- LaYCu2Sb4 (No. 99), +2.4% uniaxial strain along [100], other dimensions held: MACE-MPA-0 (machine-learned potential) strain energy E_s 4.754 meV per atom, tension-positive uniaxial stress 2.569 GPa
- ordered HgSe0.5Te0.5 (No. 160), +2% uniaxial strain along [0001], other dimensions held: PBE+D3 strain energy E_s 3.094 meV per atom, tension-positive uniaxial stress 1.438 GPa
- Ca2PI (R-3m), +2.4% uniaxial strain along [11-20], other dimensions held: CHGNet 0.3.0 (machine-learned potential) strain energy E_s 2.583 meV per atom, tension-positive uniaxial stress 1.147 GPa
- 8H-zinc monosulfide (No. 186), -1% biaxial strain in the (10-10) plane: Stillinger-Weber (force field) strain energy E_s 1.317 meV per atom, half-trace of the in-plane stress tensor (compression negative) -1.111 GPa
- hexagonal lanthanum sesquioxide (No. 164), +1% uniaxial strain along [0001]: DFT (PBE) strain energy E_s 0.381 meV per atom, tension-positive uniaxial stress 0.914 GPa
- ordered Hf0.5Ti0.5Si2 (No. 38), -1% biaxial strain in the (010) plane: PET-OMAD-S (machine-learned potential) strain energy E_s 2.064 meV per atom, half-trace of the in-plane stress tensor (compression negative) -2.258 GPa
- 51R-carborundum (No. 160), +1.5% uniaxial strain along [0001]: DFT (r2SCAN) strain energy E_s 4.025 meV per atom, tension-positive uniaxial stress 8.250 GPa
- AlBN2 (No. 8), +4.5% uniaxial strain along [010], other dimensions held: DFT (PBEsol) strain energy E_s 35.48 meV per atom, tension-positive uniaxial stress 28.00 GPa
- ordered Sc0.6In0.4N (No. 139), +1.5% biaxial strain in the (001) plane, other dimensions held: DFT (PBE) strain energy E_s 6.900 meV per atom, half-trace of the in-plane stress tensor (compression negative) 5.821 GPa
- ordered Ge0.5Si0.5O2 (No. 65), +4.5% shear strain between [010] and [100]: DFT (LDA) strain energy E_s 4.404 meV per atom, shear stress component 3.765 GPa
- WMo5N6 (No. 12), -1% uniaxial strain along [010]: PET-OMAD-S (machine-learned potential) strain energy E_s 1.285 meV per atom, tension-positive uniaxial stress -4.191 GPa
- Ru3NiCuAl3 (No. 38), -0.5% biaxial strain in the (001) plane: MACE-MPA-0 (machine-learned potential) strain energy E_s 0.715 meV per atom, half-trace of the in-plane stress tensor (compression negative) -1.759 GPa